Calculated properties

compound & space group & theory & result \\
\hline
Li2NpSi2 & I4/mmm & DFT-PBE & mean atomic volume 17.9 Å3/atom \\
Mg2SiS4 & I-42m & DFT (r2SCAN) & enthalpy of formation -1.28 eV/atom \\
LiMgGaH6 & P42nm & DFT (r2SCAN) & net magnetization 0.00 μ_B/atom \\
LaRu4P12 & Im-3 & DFT-PBE & mean atomic volume 15.7 Å3/atom \\